First-principles data

DFT-r2SCAN predicts that lanthanum magnesium germanide (La3Mg4Ge4) (space group Immm) has a net magnetic moment of 0.00 μB per atom.

r2SCAN+U gives gadolinium bismuth chromium oxide (GdBi3Cr4O12) (space group Pm) a net magnetic moment of 0.35 μB per atom.